Within RPBE ΔSCF on r2SCAN+rVV10 geometries, a surface Ru atom (bonded to H and 9 Ru, and to B of the adsorbate; 0.1 Å above the adsorbate-free surface's top heavy atom; one of 3 alike) beside reacted B2H6 (split into B2H5 (on Ru) and H (on Ru)) on bare (0001)-oriented ruthenium surface (coverage = 0.99/nm2) (remark: its lab check passed, but had no case like this; other products may be lower) is found to have a Ru 3d5/2 binding energy (referenced to the Fermi level, calibrated to one measured line) of 279.82 eV and a Ru 3d5/2 binding energy shift relative to the substrate peak of -0.17 eV.